Task: estimate the PET-OMat-S (machine-learned potential) result for tetragonal Mg$_2$Hf$_2$Ti in #139.
Answer: lowest zone-center optical phonon frequency (negative if imaginary) 72.43 cm^-1

Q: What does AM05 give for tetragonal La$_2$RhIn$_4$Ge$_2$ in #139 (remark: doubtful: it includes the strain energy of another functional's geometry)?
A: The ΔE$_f$ is -0.59 eV per atom.

Task: estimate the SevenNet-l3i5 (machine-learned potential) result for orthorhombic Hg$_2$Ga$_3$AlIn$_2$ in #71.
Answer: lowest zone-center optical phonon frequency (negative if imaginary) -56.96 cm^-1

Task: estimate the LDA+U result for orthorhombic Co$_2$PdSiO$_4$ in #42 ((001) plane strained biaxially by -1.5%).
Answer: maximum atom-resolved spin moment 2.590 μB